Calculated properties

crystal; symmetry; theory; magnetic moment [μB per atom]
Cs2BaTe2; P-3m1; r2SCAN+rVV10; 0.00